DFT results

Task: estimate the r²SCAN result for the (001) facet of ordered ZnSiAs0.5P1.5 (C2).
Answer: surface energy per unit area 1.01 J/m2

Q: What does r²SCAN give for the (10-11) facet of Ti-Mn-Fe compound Ti2MnFe3 (P6_3/mmc)?
A: The surface energy per unit area is 2.61 J/m2.

Q: What does r²SCAN give for the (110) facet of Y-Co-Al compound Y2Co3Al9 (Cmcm) (spin polarization neglected)?
A: The surface energy per unit area is 1.68 J/m2.

Task: estimate the r²SCAN result for the (110) facet of Sm-Mo-Fe compound SmMoFe11 (Imm2).
Answer: surface energy per unit area 2.22 J/m2

Task: estimate the r2SCAN+rVV10 result for the (111) facet of As16S17 (P1).
Answer: surface energy per unit area 0.17 J/m2

Q: What does r²SCAN give for the (101) surface of CaAg2O4 (I41/a) (remark: may be polar)?
A: The surface energy per unit area is 1.46 J/m2.

Q: What does r²SCAN give for the (001) facet of tantalum aluminum silicide Ta3Al2Si4 (Fddd)?
A: The surface energy per unit area is 2.31 J/m2.

Task: estimate the r²SCAN result for the (0001) facet of rosiaite-type CaSb2O6 (remark: may be polar).
Answer: surface energy per unit area 2.23 J/m2

Q: What does r2SCAN+U give for the (001) surface of BaMn2Fe4O11 (Cc) (remark: may be polar)?
A: The surface energy per unit area is 1.03 J/m2.

Task: estimate the r2SCAN+rVV10 result for the (01-18) facet of Li-Au-In compound Li3Au2In3 (R3m).
Answer: surface energy per unit area 0.80 J/m2

Q: What does r²SCAN give for the (011) facet of Ti-Ta-W compound Ti2Ta3W (P-1)?
A: The surface energy per unit area is 2.60 J/m2.

Q: What does r2SCAN+rVV10 give for the (011) facet of Li2B2O4(OH)4 (P2_1/c)?
A: The surface energy per unit area is 0.43 J/m2.